Computed values

Task: estimate the DFT (r2SCAN) result for trigonal Nb₃SnV₈ (P3m1).
Answer: density of states at the Fermi level 0.86 per eV per atom

Task: estimate the DFT (r2SCAN) result for ThTiAsO (P4/nmm).
Answer: electric field gradient V_zz at Th -4.10 ×10²¹ V/m², electric field gradient asymmetry η at the thorium nucleus 0.19, Th quadrupolar coupling constant C_Q (absolute value) 308 MHz, highest Th NQR frequency 91.9 MHz, electric field gradient V_zz at Ti 1.05 ×10²¹ V/m² and electric field gradient asymmetry η at the titanium nucleus 0.09

Task: estimate the DFT (r2SCAN) result for triclinic CGd₂O₇Si (P1̄).
Answer: dE_g/dP 58.8 meV/GPa, calculated change in band gap per unit volumetric strain -6.90 eV, calculated direct-gap volume deformation potential a_V -6.90 eV, relative change in magnetic moment per unit volumetric strain, (dM/M)/(dV/V) 0.01 and bulk modulus 117 GPa

Task: estimate the r2SCAN+rVV10 result for La6GeSe5 (C2/m).
Answer: La–Ge nearest-neighbor distance 3.01 Å and La–Se nearest-neighbor distance 3.06 Å

Q: What does DFT (r2SCAN) give for UCuP2 (I4/mmm)?
A: The Cu–P nearest-neighbor distance is 2.39 Å, the shortest P–P distance is 2.67 Å and the U–P nearest-neighbor distance is 2.83 Å.

Q: What does r2SCAN+rVV10 give for monoclinic Br₆CuIrRb (C2)?
A: The μ_0M_s is 0.041 T.

Task: estimate the DFT (r2SCAN) result for orthorhombic Cu₃La₂Pt (Fmmm).
Answer: CIE L* 71, a* value 4, b* (CIELAB color) -7 and chroma (C*_ab) 8

Task: estimate the DFT (r2SCAN) result for TiFeCo2Ir2Ga2 (P-4m2).
Answer: density of states at the Fermi level 0.18 per eV per atom

Task: estimate the DFT (r2SCAN) result for orthorhombic CTa₂ (Pbcn).
Answer: average partial charge on tantalum by Bader partitioning 1.05 e and average partial charge on carbon by Bader partitioning -2.10 e

Q: What does DFT (r2SCAN) give for tetragonal Ga₂Rh₄ScV (P4/mmm)?
A: The net magnetic moment μ is 0.24 μB/atom.

Q: What does DFT (r2SCAN) give for orthorhombic CuGa₂Mg₃ (Ibam)?
A: The worst-axis ρ_0λ is 23.2 ×10⁻¹⁶ Ω m².

Task: estimate the DFT (r2SCAN) result for tetragonal Si₂Ti₂W (P4/mbm).
Answer: V/N 14.7 A^3/atom

Q: What does r2SCAN+U give for triclinic F₅O₇V₄ (P1)?
A: The G is 39.5 GPa, the Young's modulus E is 79.8 GPa, the Poisson's coefficient ν is 0.01, the volumetric mass density is 3.40 g/cm³, the bulk modulus is 21.0 GPa and the A_U is 1.5.

Task: estimate the DFT (r2SCAN) result for monoclinic K₃O₁₀S₂V (P2₁).
Answer: stiffness matrix element C44 11.5 GPa, stiffness matrix element C55 10.4 GPa, stiffness matrix element C66 12.1 GPa, stiffness matrix element C15 -3.1 GPa, stiffness matrix element C25 2.5 GPa and stiffness matrix element C35 -5.0 GPa

Task: estimate the DFT (r2SCAN) result for tetragonal Cu₄Mg₂NiZn (P4/mmm).
Answer: occupation n_3d per Ni atom 9.1, occupied Ni 3d band center relative to the Fermi level -1.36 eV, occupation n_3d per Cu atom 9.8, occupied Cu 3d band center relative to the Fermi level -3.20 eV, occupation n_3d per Zn atom 10 and occupied Zn 3d band center relative to the Fermi level -7.73 eV

Task: estimate the DFT (r2SCAN) result for orthorhombic AgGaPd₄ (Cmmm).
Answer: ⟨V_Bader⟩(Pd) 16.0 Å3, ⟨V_Bader⟩(Ag) 14.5 Å3 and ⟨V_Bader⟩(Ga) 12.1 Å3

Task: estimate the DFT (r2SCAN) result for tetragonal As₂HfPd₇ (I4/mmm).
Answer: As quadrupolar coupling constant C_Q (absolute value) 24.2 MHz and highest As NQR frequency 12.1 MHz

Task: estimate the DFT (r2SCAN) result for monoclinic Fe₃Rh₂ (C2/m).
Answer: rhodium site moment 1.03 μB

Task: estimate the r2SCAN+rVV10 result for monoclinic BiSe₅Y₅ (C2/m).
Answer: Y 4d partial density of states at the Fermi level per eV per Y atom 0.57, Bi 6s partial density of states at the Fermi level per eV per Bi atom 0.003, Bi 6p partial density of states at the Fermi level per eV per Bi atom 0.094 and Se 4p partial density of states at the Fermi level per eV per Se atom 0.054

Q: What does r2SCAN+rVV10 give for trigonal K₆OTe₂ (P3̄m1)?
A: The density of states effective mass for electrons is 0.33 m_0, the conduction band effective density of states N_c at room temperature is 4.8e+18 per cm³, the E_CB2 − E_CB1 is 1.95 eV, the m_h* is 6.4 m_0, the density of states effective mass of holes is 6.9 m_0 and the effective density of states in the valence band at room temperature is 4.6e+20 per cm³.

Q: What does DFT (r2SCAN) give for cubic CuSbTe (P2₁3)?
A: The DOS(E_F) (with SOC) is 0.51 per eV per atom.

Q: What does r2SCAN+rVV10 give for ZrH2I2Br2 (C2/m)?
A: The electric field gradient V_zz at Zr is -16.3 ×10²¹ V/m², the electric field gradient asymmetry η at the zirconium nucleus is 0.09, the Zr quadrupolar coupling constant C_Q (absolute value) is 69.2 MHz, the highest Zr NQR frequency is 20.7 MHz, the electric field gradient V_zz at H is 3.19 ×10²¹ V/m² and the electric field gradient asymmetry η at the hydrogen nucleus is 0.01.

Q: What does DFT (r2SCAN) give for orthorhombic Fe₂Mn₁₀Y (C222₁)?
A: The ⟨V_Bader⟩(Y) is 15.5 Å3, the ⟨V_Bader⟩(Mn) is 15.0 Å3 and the ⟨V_Bader⟩(Fe) is 15.3 Å3.

Task: estimate the DFT (r2SCAN) result for trigonal As₂CaCePt₂ (P3̄m1).
Answer: Pt–As nearest-neighbor distance 2.47 Å, Ce–Pt nearest-neighbor distance 3.18 Å and Ca–As nearest-neighbor distance 3.20 Å